DFT results

RbKNb2O6 in R3m was studied in r2SCAN+D3(BJ)-ATM, where its low-frequency dielectric constant equals 27.7.
ScSnIO6 in P312, trigonal was studied in DFT-r2SCAN (remark: doubtful: two programs disagree under PBEsol), where its low-frequency dielectric constant equals 60.9.
Within DFT-r2SCAN, KBiO2 in C2/c (+2% biaxial strain in the (010) plane) is found to have a low-frequency dielectric constant of 14.7.
Within DFT-r2SCAN, In2Al3N5 in R3m, rhombohedral ((0001) biaxial strain, ε = +1%) is found to have a low-frequency dielectric constant of 10.0.
Within DFT-PBEsol, Ruddlesden–Popper Sr3Ti2O7 in I4/mmm, tetragonal (+1.5% shear deformation between [100] and [001]) is found to have a low-frequency dielectric constant of 128.7. Experimentally, unstrained Sr3Ti2O7 (I4/mmm) has a static permittivity of 58 (ceramic, microwave frequency).
AgPN2 in I-42d, tetragonal (under 4 GPa) was studied in DFT-PBEsol, where its low-frequency dielectric constant equals 11.3.
Zn2SnTe4 in I-4, tetragonal was studied in r2SCAN+D3(BJ) (remark: doubtful), where its low-frequency dielectric constant equals 12.4.
Mg2ZnC3N6 in C2/m (at 8 GPa) was studied in DFT-r2SCAN, where its low-frequency dielectric constant equals 9.1.
Li2TiF6 in P-31m, trigonal (+3.38% shear deformation between [0001] and [1-100]) was studied in DFT-r2SCAN, where its low-frequency dielectric constant equals 10.5.
Within DFT-r2SCAN, NaCaLuH6 in P-6, hexagonal is found to have a low-frequency dielectric constant of 11.9.
ZrPd2O6 in P-31m, trigonal was studied in DFT-r2SCAN, where its low-frequency dielectric constant equals 22.9.
cubic CaIn2S4 was studied in DFT-PBEsol, where its low-frequency dielectric constant equals 12.3.